* amorphous InGaZnO4, In atom (neighbours O at 2.08, 2.10, 2.11, 2.17, 2.24 and 2.31 Å; nearest metal Ga at 3.09 Å; 4.02 Å from the defect) at an O vacancy (charge +1; the missing O was bonded to 2 In and 1 Ga; nearest metals In at 2.1 Å, In at 2.2 Å, Ga at 3.0 Å, In at 3.2 Å and Ga at 3.5 Å): LAK on r2SCAN geometries (remark: a learned potential made the glass; it may ionize in a larger cell; this form is never the stable one in HSE06) net s spin on the atom (in its PAW sphere) 0.003 electrons, net p spin on the atom (in its PAW sphere) 0.002 electrons, net d spin on the atom (in its PAW sphere) 0.001 electrons
* amorphous SiO2 with a surface F density of 4.1 nm⁻², RuO4 adsorbed, 1.45 nm² surface unit cell: r2SCAN+rVV10 (remark: one patch of a glass that a learned potential made; the slab has a lower form) shortest distance from the molecule's Ru to the surface's O 3.30 Å, net Bader charge of the adsorbed molecule -0.01 e
* amorphous-phase In2O3, O atom (bonded to 4 In at 2.06 to 2.60 Å), no defects, quench #4: r2SCAN with semicore states (remark: such values missed their lab check; a learned potential made the glass) quadrupole coupling C_Q of ¹⁷O -1.81 MHz
* M-phase (P21/c) Hf0.5Zr0.5O2 (111) film with 3 layers of metal ions and vacuum on both sides, alternating Hf and Zr planes, 4 O per surface per 49 Å² cell replaced by 2 F each: HSE06 on r2SCAN+rVV10 geometries (remark: this method missed its lab check; the k-mesh can miss a band edge) ionisation energy (from the bulk band edge, mean of both faces) 10.82 eV
* hexagonal Ru (ruthenium) (P63/mmc, no. 194), free-standing 0.7 nm thick (10-10) film, 6-atomic-layer film at 300 K, current flow parallel to [0001], two Ru-terminated surfaces with a first interlayer distance of 0.78 Å as cleaved, 8.7 N adatoms per nm² in an ordered array on the upper one: PBEsol on rescaled r2SCAN geometries (remark: not checked against measurements; functionals differ widely on its moments) ballistic conductance per width (Fermi level shifted by -0.2 eV) 4.77 G₀/nm, ballistic conductance per width (Fermi level shifted by -0.1 eV) 6.23 G₀/nm, ballistic conductance per width (Fermi level shifted by +0.1 eV) 7.50 G₀/nm, ballistic conductance per width (Fermi level shifted by +0.2 eV) 7.58 G₀/nm
* amorphous HfO2 with 6.7 OH/nm², bis(cyclopentadienyl)dimethylhafnium adsorbed on a full inhibitor layer of butanethiol (bound by BuSH + OH* → C4H9S* + H2O; 3.3 per nm²), less one molecule per cell,, 1.19 nm² surface unit cell: r2SCAN+rVV10 (remark: one patch of a glass that a learned potential made) shortest distance from the molecule's C to an inhibitor's H 2.43 Å, height of the precursor's Hf above the undisturbed layer's top heavy atom 1.9 Å, net Bader charge of the adsorbed molecule 0.00 e
* reaction MoO2Cl2(g) + CH3OH(g) → Mo(s) + CO2(g) + 2 HCl(g) + H2O(g): CCSD(T) with measured sublimation enthalpies reaction enthalpy at 298 K -0.11 eV
* gas-phase reaction Zr(NH2)(NMe2)3 → Zr(NH2)(NMe2)2 + NMe2: a collision-limit estimate on ωB97M-V//PBE0-D3(BJ) (remark: not checked against measurements) log10 of an upper bound on the high-pressure rate constant in s⁻¹ (200 °C) -21.0, log10 of an upper bound on the high-pressure rate constant in s⁻¹ (300 °C) -14.0, log10 of an upper bound on the high-pressure rate constant in s⁻¹ (400 °C) -9.2
* Co(0001) with adsorbed BH2: RPBE//rev-vdW-DF2 (remark: the same calculation in rev-vdW-DF2 missed its lab check) formation energy (against BH3(g) and H2(g)) -1.23 eV
* a single Cu adatom on bare GaN(10-10): r2SCAN+rVV10 (remark: this method missed its lab check on barriers; a lower route may have been missed) hopping diffusion barrier in the easiest direction 0.708 eV, hopping diffusion barrier in the second easiest direction 1.284 eV
* aqueous cleavage of the Si-F bond of SiF3-F by HO2⁻ (keeping its O-O bond), 3 extra explicit H2O, [etchant] = 1 M, associative pathway: DLPNO-CCSD(T)/CBS//B3LYP-D4 plus ωB97M-V/SMD solvation (remark: this method missed its lab check; the change with temperature is unreliable) log10 of the Eyring rate per bond in s⁻¹ (80 °C, 1 mol/L of etchant) 1.3
* pyridine adsorbed on hydroxylated hexagonal La2O3(0001), with 10.0 OH per nm², associative (non-dissociative) adsorption at 0.83 nm⁻²: ωB97M-V//r2SCAN+rVV10 (remark: not checked against measurements; one of several forms of this termination; the surface is metastable, as it has a lower form) adsorption energy (negative if bound) -0.74 eV